First-principles data

According to r2SCAN ΔSCF on r2SCAN+rVV10 geometries, an N atom (in C11H24N3Zr; bonded to 2 C and Zr; accepting an H bond from O; one of 2 alike) of reacted ZrCp(NMe2)3 (turned into C11H24N3Zr (with H from the slab, on O)) on (2×1)-reconstructed Si(100) surface with one Si–OH and one Si–H per dimer, all Si–OH on the same side of the row (coverage 0.85 per nm²) (remark: not checked against measurements; the surface is metastable, as it has a lower form; other products may be lower) has a N 1s core-level binding-energy shift relative to N bonded to 2 C and Zr in gaseous ZrCp(NMe2)3, averaged over 3 such atoms of -0.70 eV, an initial-state part of the N 1s shift (relative to N bonded to 2 C and Zr in gaseous ZrCp(NMe2)3, a mean over 3 such atoms) of 0.50 eV and a final-state (screening) part of the N 1s shift (relative to N bonded to 2 C and Zr in gaseous ZrCp(NMe2)3, a mean over 3 such atoms) of -1.20 eV. According to G₀W₀@r2SCAN + r2SCAN+rVV10 relaxation energies, an Au_As center in α-arsenic(III) selenide (on the 4e site with 3 Se neighbours at a mean 2.43 Å) (remark: spin-orbit coupling matters here, and is left out; less sure for a partly filled d or f shell; a lower state may be missing; a charge may not be stable; not converged with the cell's size; not checked against measurements) has a (0/+) CTL above the VBM of 0.27 eV.